Simulation summary

DFT (r2SCAN) gives KMgP3O9 in P-6c2 a splitting of the top two valence bands of 0.12 eV. r²SCAN+rVV10 predicts that At3Ba4P in Cmmm, orthorhombic has a ⟨V_Bader⟩(Ba) of 31.7 Å3, a ⟨V_Bader⟩(P) of 45.1 Å3 and a ⟨V_Bader⟩(At) of 57.2 Å3. DFT (r2SCAN) gives Bi2In4S9 in P-3c1, trigonal a bulk modulus K of 76 GPa. r²SCAN+rVV10 gives Cl6K2NaTl in P2_1/c, monoclinic a DOS-weighted average of E − E_VBM over occupied Cl 3p states of -0.81 eV. DFT (r2SCAN) gives Cu5La4Y in P4/mmm, tetragonal a ΔE_f of -0.13 eV atom⁻¹. DFT (r2SCAN) gives Mg4MnPt15 in P4/mmm a manganese 3d occupation number per atom of 5.5, an occupied Mn 3d band center relative to the Fermi level of -2.91 eV, a platinum 5d occupation number per atom of 9.1 and an occupied Pt 5d band center relative to the Fermi level of -3.37 eV. DFT (r2SCAN) gives AuNNbTi2 in P4/mmm, tetragonal a main component V_zz of the EFG tensor at Ti of -6.89 ×10²¹ V/m², a Ti quadrupolar asymmetry parameter η_Q of 0.47, an abs(C_Q) for Ti of 41.1 MHz, a highest Ti NQR frequency of 8.61 MHz, a main component V_zz of the EFG tensor at Nb of -13.6 ×10²¹ V/m² and a Nb quadrupolar asymmetry parameter η_Q of 0.00. r²SCAN+rVV10 gives C7H6Cl4N2O2 in Cc a m*_DOS (electrons) of 6.4 m_e, a N_C (300 K) of 4.1e+20 cm⁻³, a spacing of the two lowest CBs of 0.00 eV, a hole effective mass m_h* of 10 m_e, a hole density-of-states effective mass of 9.1 m_e and a N_v at 300 K of 6.9e+20 cm⁻³. DFT (r2SCAN) gives Pd3PtGa in Pnma a ΔE_f of -0.38 eV atom⁻¹. r²SCAN+rVV10 predicts that Cl6NY4 in Pbam, orthorhombic has a DOS at the Fermi level of 0.25 per eV per atom. DFT (r2SCAN) predicts that As2CoZr3 in Pnma, orthorhombic has a magnetization M of 0.00 μB/atom. r²SCAN+rVV10 predicts that C16H10FNOS in P-1, triclinic has a ⟨V_Bader⟩(C) of 10.7 Å3, a ⟨V_Bader⟩(H) of 6.3 Å3, a ⟨V_Bader⟩(O) of 16.7 Å3, a ⟨V_Bader⟩(N) of 22.7 Å3, a ⟨V_Bader⟩(S) of 23.6 Å3 and a ⟨V_Bader⟩(F) of 15.9 Å3.